Calculated properties

monoclinic BiTaO3Se [P21/m]
functional: r2SCAN
total magnetic moment per atom: 0.00 μB per atom

BaNi2Ge2 [C2/m]
functional: PBEsol, fully quasi-harmonic
average linear CTE at 300 K from full quasi-harmonic PBEsol calculations: 14.4 ×10⁻⁶ K⁻¹

tetragonal TiTc2 [I4/mmm]
functional: r2SCAN
total magnetic moment per atom: 0.00 μB per atom

Sr3EuN2Cl2 [Cm]
functional: r2SCAN
mass per unit volume: 4.73 g/cc
energy above the lowest-energy combination of other phases: 9 meV atom⁻¹
cohesion energy: 4.17 eV per atom

tetragonal Mn2TiO4 [I-42d]
functional: r²SCAN+U
largest local moment: 4.03 μ_B
magnetic polarization J: 0.00 T
energy of the lowest non-ferromagnetic order relative to the ferromagnetic state: -64 meV per magnetic atom
experiment: Mn2TiO4 (spinel, Fd-3m): saturation moment per atom 0.0643 μB; Mn2TiO4 (α, P4122): ordered moment 4.9 μB (for Mn, Mn I site, neutron diffraction)

monoclinic Na4FeO3 [Cc]
functional: r2SCAN
mass per unit volume: 2.72 g/cc
energy above the lowest-energy combination of other phases: 81 meV atom⁻¹
cohesion energy: 3.59 eV per atom
experiment: density 2.75 g/cm³ (single crystal)

ZrPt [Pm-3m]
functional: r2SCAN
mass per unit volume: 12.74 g/cc
cohesion energy: 6.66 eV per atom
Fermi-level density of states: 0.945 per eV per atom

trigonal K4Fe4O7Cl2 [P-3]
functional: PBE
largest local moment: 3.18 μ_B
magnetic polarization J: 0.00 T
energy of the lowest non-ferromagnetic order relative to the ferromagnetic state: -641 meV per magnetic atom

trigonal Tl6MgI10 [P-31c]
functional: r²SCAN+rVV10
cell volume per atom: 36.5 Å³ per atom

V2SiO5 [Fddd]
functional: r²SCAN+U
max. AM spin splitting: 0.16 eV
average AM spin splitting: 0.044 eV
stabilization energy of the best altermagnetic state over the best non-altermagnetic state: 0.6 meV per magnetic atom

rhombohedral TeSe2 [R-3m]
functional: r²SCAN+rVV10
mass per unit volume: 5.64 g/cc
cohesion energy: 2.63 eV per atom

rhombohedral NaCoS2 [R-3m]
functional: HSE06
calculated E_g (direct): 2.70 eV

rhombohedral La2TeBr2 [R-3m]
functional: r²SCAN+rVV10
calculated band gap E_g: 0.00 eV

monoclinic Li3BN2 [C2/m]
functional: r2SCAN
clamped-ion dielectric permittivity ε(∞): 3.62
wavenumber of the lowest optical phonon at the Γ point: 81 1/cm
highest Γ-point phonon frequency including LO–TO splitting: 1836 1/cm

SrCu2O3 [Cmmm]
functional: r2SCAN
mass per unit volume: 5.50 g/cc
energy above the lowest-energy combination of other phases: -1 meV atom⁻¹

monoclinic CuFeOF3 [C2]
functional: r²SCAN+U
mass per unit volume: 4.74 g/cc